Computed values

schafarzikite-type MgO₄Sb₂ was studied in r²SCAN, where its mean on site force constant (Mg) equals 174 N/m, its mean on site force constant (Sb) equals 341 N/m and its mean on site force constant (O) equals 208 N/m. Within r²SCAN, Hf2NbC3 (space group P-3m1) is found to have a highest phonon frequency of 710 cm-1, a mean phonon frequency of 369 cm-1, a Debye temperature of the mean phonon frequency of 708 K, a widest phonon gap of 211 cm-1, a zero point energy of 68.6 meV/atom and an isochoric specific heat at 298 K of 0.230 J/(g K).